Computed values

compound	space group	functional	remark	result
In3Al3N4As2	P3m1	MVS	-	density of states N(E) averaged over approximately EF ± 0.4 eV 0.130 states/eV per atom
Li3NpS4	Pmmm	PBEsol+SOC	-	density of states N(E) averaged over approximately EF ± 0.4 eV 0.748 states/eV per atom; largest single-site spin moment (m_max) 2.184 Bohr magnetons; largest magnitude of the atomic orbital moment μL 2.839 Bohr magnetons; ΔE relative to the Fmmm configuration 97.91 meV/atom
Co2N	Pnnm	r2SCAN meta-GGA	-	density of states N(E) averaged over approximately EF ± 0.4 eV 0.846 states/eV per atom; shear modulus (VRH average) 93.78 GPa; E_VRH 252.5 GPa; Poisson's ratio (Hill) 0.346; polycrystalline longitudinal sound velocity 6.973 km/s; transverse elastic wave velocity in the polycrystal 3.380 km/s
SiGe10C3	Imm2	DFT-LDA	doubtful	density of states N(E) averaged over approximately EF ± 0.4 eV 0.148 states/eV per atom